[DFT (PBEsol)] LaYO3 (R3c, #161) (remark: without LO-TO splitting): highest phonon wavenumber at q = 0 (without LO–TO splitting) = 589 cm^-1